Simulation summary

1. NpNi2K2Se4 in C2/m: r2SCAN meta-GGA spontaneous magnetization 0.052 T, spin polarization P at the Fermi energy 100 %
2. MnCrNb2 in P4/mmm: r2SCAN meta-GGA spontaneous magnetization 0.12 T, spin polarization P at the Fermi energy -38 %
3. Fe2V3SbP6O24 in P1: r²SCAN+U spontaneous magnetization 0.053 T
4. AlNi2MgLa8 in Imm2: r2SCAN meta-GGA spontaneous magnetization 0.033 T, spin polarization P at the Fermi energy 11 %
5. Hf2MnCo in P4/mmm: r2SCAN meta-GGA spontaneous magnetization 0.050 T, spin polarization P at the Fermi energy 52 %
6. Sr2YbIrO6 in P21/c: r2SCAN meta-GGA spontaneous magnetization 0.26 T, spin polarization P at the Fermi energy -100 %
7. Pd3Ba in R-3m: r2SCAN meta-GGA spontaneous magnetization 0.036 T, spin polarization P at the Fermi energy -13 %
8. Bi2CrTi4 in I4/mcm: r2SCAN meta-GGA spontaneous magnetization 0.017 T, spin polarization P at the Fermi energy 30 %